Simulation summary

Formula; Space group; Case; Functional; Remark; Result
otherwise H-covered GaN(000-1); -; reaction CH3* + H* → CH4(g) (recombinative desorption) at two neighbouring top atoms (N-CH3 and N-H), H on three top atoms in four, 1.05 nm² cell; rev-vdW-DF2//r2SCAN+rVV10; not checked against measurements; ΔE to the non-interacting products (reaction energy) 3.81 eV
crystalline Si2I6; -; molecular crystal in the R-3 structure, primitive cell of 1 formula unit; r2SCAN-D4//rev-vdW-DF2; the same calculation in rev-vdW-DF2 missed its lab check on differences between like compounds; "static sublimation energy without vibrational contributions 89.3 kJ mol⁻¹; latent heat of sublimation at 298 K 84.4 kJ mol⁻¹; D4 London dispersion contribution to the sublimation energy (no vibrations) 61.0 kJ mol⁻¹"
bare Cu(111); -; "reaction Ru(EtCp)2 → Ru(EtCp)* + EtCp* (Ru(EtCp)2 = bis(ethylcyclopentadienyl)ruthenium) at a full inhibitor layer of butylamine (bound by BuNH2 → C4H10N* + ½ H2; 6.1 per nm²), less one molecule per cell,, 1.48 nm² cell"; r2SCAN+rVV10; "not checked against measurements; from a constrained structure, not a true saddle; the inhibitors move aside, over an unknown barrier"; "transition-state level, with the zero of energy at the separated reactants 5.51 eV; activation energy from the adsorbed state 6.24 eV; ΔE_TS = E_TS(with inhibitor) − E_TS(without inhibitor), best site on each surface 5.64 eV"
FeO(OH)2⁺ → FeO(OH)⁺ + OH (gas phase); -; -; ωB97M-V//ωB97X-D3(BJ); "not checked against measurements; a ground state's spin is unsure; spin-contaminated"; dissociation energy D_0 2.36 eV
clean (110) surface of RuAl; -; Cl atom (bonded to Nb) of intact adsorbed NbCl5, coverage = 1.00/nm2; r2SCAN on r2SCAN+rVV10 geometries; at best metastable, as a reacted form is lower; atoms-in-molecules (AIM) charge on Cl in the ground state -0.53 e
NTi; Fm-3m, cubic; [111] tensile test at a constant confining pressure of 8 GPa, other stresses relaxed, stress and strain measured from the hydrostatically compressed state; r2SCAN meta-GGA; "not checked against measurements; in r2SCAN an instability sets in before the peak"; "ideal tensile strength σ_ideal at the first Cauchy stress maximum 123.1 GPa; engineering tensile strain at peak stress 42.5 %"
NbN; P-6m2; Al on N's site; r2SCAN meta-GGA; not checked against measurements; E_sol(Al) vs. bulk Al and N2 9.10 eV
a-HfO2 with OH coverage of 6.7 nm⁻²; -; O atom (bonded to C, and to Hf of the surface) of intact adsorbed acetic acid, coverage = 0.84/nm2; r2SCAN on r2SCAN+rVV10 geometries; one small patch, and a learned potential made the glass; "atoms-in-molecules (AIM) charge on O in the ground state -1.25 e; O Bader charge (core-hole state, incl. hole charge) -0.72 e; change in adsorbate Bader electron population from the ground state to the core-hole state (overestimates electron transfer) 0.15"
homogeneous gas-phase silylation step GeCl4 + SiH2Cl2 → GeCl3SiHCl2 + HCl; -; -; ωB97M-V//ωB97X-D3(BJ); -; "Eckart tunnelling correction κ for the highest-energy TS at 100 °C 2.9; Eckart tunnelling correction κ for the highest-energy TS at 200 °C 1.8; Eckart tunnelling correction κ for the highest-energy TS at 300 °C 1.5; Eckart tunnelling correction κ for the highest-energy TS at 400 °C 1.3"
an isolated pair of neutral Al and Ag atoms; -; lowest electronic state found, classical scattering by the repulsive part of the potential, by centre-of-mass energy; scalar-relativistic LDA; not checked against measurements; "momentum transfer cross-section σ_mt at a collision energy of 100 eV 3.62 Å²; momentum transfer cross-section σ_mt at a collision energy of 300 eV 2.24 Å²; momentum transfer cross-section σ_mt at a collision energy of 1000 eV 1.11 Å²; momentum transfer cross-section σ_mt at a collision energy of 3000 eV 0.534 Å²"
H-terminated Si(001)-(2×1); -; reaction Cl(g) + H* → HCl(g) (abstraction by a radical) at a surface Si atom, surface cell area 2.36 nm²; RPBE//r2SCAN+rVV10; "not checked against measurements; the path is probably at a poor site"; "energy change on going from the separated reactants to the separated products -1.13 eV; reaction energy from separated reactants to adsorbed products, before desorption -1.11 eV; energy required to desorb the gaseous product -0.03 eV"
NEt3 adsorbed on amorphous SiO2 with 4.1 Si-CH3 per nm²; -; intact molecule, surface coverage 0.69 nm^-2; r2SCAN+rVV10; one small patch, and a learned potential made the glass; "surface deformation energy 0.07 eV; adsorbate contribution to the deformation energy 0.04 eV; adsorbate-surface interaction energy E_int at the adsorbed geometry -0.77 eV; E_ads,nl (nonlocal dispersion part of the adsorption energy) -0.57 eV"